carbon-depositing step CCHCHCHCCHC* → CHCCHCHCHC* + C* on the (111) face of iridium
functional: harmonic transition-state theory on rev-vdW-DF2
remark: this method missed its lab check on barriers
log10 of the forward rate coefficient in s⁻¹ at 200 °C: -4.7
log10 of the forward rate coefficient in s⁻¹ at 300 °C: -1.4
log10 of the forward rate coefficient in s⁻¹ at 400 °C: 0.9
common logarithm of the rate constant of the back reaction in s⁻¹ per site, at 300 °C and unit coverages: -0.7

amorphous phase of InGaZnO$_{4}$ (270 K/ps quench), O atom (neighbours Ga at 1.84 Å (which has 4 O), Ga at 2.10 Å (4 O), In at 2.10 Å (5 O); 2.43 Å from the defect) at an O vacancy (charge +1; the missing O was bonded to 2 In and 1 Ga; nearest metals Ga at 2.0 Å, In at 2.3 Å, In at 2.6 Å, Zn at 2.8 Å and In at 3.1 Å)
functional: LAK on r²SCAN geometries
remark: not checked against measurements; a learned potential made the glass; this form is never the stable one in HSE06
¹⁷O Fermi contact term: -76.4 MHz
smallest-magnitude principal value of the ¹⁷O hyperfine tensor: -69.0 MHz
intermediate-magnitude principal component of the oxygen-17 hyperfine interaction: -69.1 MHz
¹⁷O HFC tensor principal value of greatest magnitude: -91.1 MHz

polar Pca2₁ phase of Hf$_{0.5}$Zr$_{0.5}$O$_{2}$ with 6.25 cat.% Ti, (001) film at -3% biaxial strain, one quasi-random Hf15Zr15Ti2O64 cell, uniform polarization reversal with the polar and spacer layers swapping roles
functional: r²SCAN+rVV10
remark: not checked against measurements
polarisation switching barrier: 73.2 meV per formula unit
E$_{reversed}$ − E$_{initial}$ (dopants fixed in place): 0.2 meV per formula unit
half the switched polarization along c: 65.3 μC/cm²

H-covered Si(001)-2×1, reaction GeCl4(g) + H* → GeCl3* + HCl(g) (exchange with a surface group; the two bonds swap partners) at a surface Si atom, 2.36 nm² cell
functional: transition-state theory on ωB97M-V//r²SCAN+rVV10
remark: not checked against measurements
log10 of the reaction rate per free site in s⁻¹ from the gas at 1 Torr and 400 °C: -8.1
log10 of the reaction rate per free site in s⁻¹ from the gas at 1 Torr and 600 °C: -5.6
log10 of the reaction rate per free site in s⁻¹ from the gas at 1 Torr and 800 °C: -3.9
log10 of the reaction rate per free site in s⁻¹ from the gas at 1 Torr and 1000 °C: -2.7
log10 of the surface reaction rate constant in s⁻¹, starting from the adsorbed state, at 400 °C: 0.1
log10 of the surface reaction rate constant in s⁻¹, starting from the adsorbed state, at 600 °C: 3.1

Ge (Fd-3m) doped with 0.781 at.% substitutional Al (3.4×10²⁰ cm⁻³), periodic array of neutral dopants, at the undoped r2SCAN lattice, no spin-orbit coupling, conduction band edge taken at L
functional: LAK on r²SCAN geometries
remark: not checked against measurements
Fermi-surface band velocity as a fraction of the undoped band's, corrected for folding by the dopant superlattice: 0.99
spectral weight retained by the unfolded band at E$_{F}$: 97 %
Al-projected weight of the band at E$_{F}$: 1.0 %
pre-doping band weight on the replaced atom at E$_{F}$: 0.8 %

4-atom palladium cluster supported on hydroxylated α-Al$_{2}$O$_{3}$(0001) bearing 15.3 bridging OH per square nanometre, unreacted with the surface
functional: HSE06+D3(BJ)//r²SCAN+rVV10
remark: the same calculation in r2SCAN+rVV10 missed its lab check; may include a change of the surface itself; a much lower form may have been missed; the flat form may be barely stable, or a saddle
energy of the heaped or upright form less the flat-lying form: -2.32 eV

non-polar orthorhombic (Pbcn) HfO2 with Lu on 12.5% of the cation sites and Ta on 12.5% of the cation sites, stress-free, one quasi-random Hf24Lu4Ta4O64 cell
functional: r²SCAN
remark: not checked against measurements
calculated VBM–CBM gap (counting any defect levels): 4.54 eV

pristine ruthenium (0001) substrate, surface Ru atom (bonded to 9 Ru, and to N and Ta of the adsorbate; 0.2 Å above the adsorbate-free surface's top heavy atom) beside intact adsorbed Ta(NMe2)5, coverage 0.99 per nm²
functional: PBEsol ΔSCF on r²SCAN+rVV10 geometries
remark: its lab check passed, but had no case like this; at best metastable, as a reacted form is lower
Ru 3d5/2 XPS peak position on a Fermi-referenced binding-energy scale calibrated with one measured line: 279.80 eV
Ru 3d5/2 core-level shift with respect to the substrate line: -0.19 eV